Computed values

Formula	System	Functional	Result
subsurface interstitial N under the Si-terminated hexagonal MoSi2(10-11) surface	areal nitrogen concentration 1.4 nm⁻², lowest-energy configuration with the atom in the first 2.15 Å below the surface	rev-vdW-DF2	largest displacement of a host atom 1.07 Å; strain energy of the host lattice 1.25 eV
transition state of hydrogen in-diffusion at the (111) surface of iridium	H areal density 1.7 nm⁻², path endpoints: lowest-energy subsurface sites ≤ 2.15 Å and 2.15–4.3 Å deep	rev-vdW-DF2	largest displacement of a host atom 0.12 Å; strain energy of the host lattice 0.40 eV
O(ads) on the Cu (110) facet	O at 1.8 at./nm², strongest binding site	rev-vdW-DF2	largest displacement of a host atom 0.13 Å; strain energy of the host lattice 0.11 eV
interstitial carbon just below the aluminum-terminated (001) surface of θ-phase CuAl2	areal carbon concentration 1.4 nm⁻², lowest-energy configuration with the atom in the first 2.15 Å below the surface	rev-vdW-DF2	largest displacement of a host atom 0.70 Å; strain energy of the host lattice 0.63 eV
atomic H on the Ru/Si-terminated CsCl-type RuSi(110) surface	the most weakly bound atom of an adsorbed layer of 9.6 H atoms/nm² (7 per cell), with the others left on the surface, most stable site	rev-vdW-DF2	largest displacement of a host atom (in the cell, from all its H atoms together) 0.16 Å; strain energy of the host lattice (in the cell, from all its H atoms together) 0.22 eV
the transition state for diffusion of C into the W(110) surface	1.8 C atoms/nm², between its most stable site on the surface and that up to 2.15 Å deep	rev-vdW-DF2	largest displacement of a host atom 0.44 Å; strain energy of the host lattice 1.67 eV
subsurface interstitial N in stepped Mo(321)	N areal density 1.8 nm⁻², energetically preferred site between 2.15 and 4.3 Å deep	rev-vdW-DF2	largest displacement of a host atom 0.51 Å; strain energy of the host lattice 1.54 eV
atomic P on the Al-terminated γ-TiAl(110) surface	indices of the four-atom cell, 1.5 P atoms/nm², most stable site	rev-vdW-DF2	largest displacement of a host atom 0.21 Å; strain energy of the host lattice 0.18 eV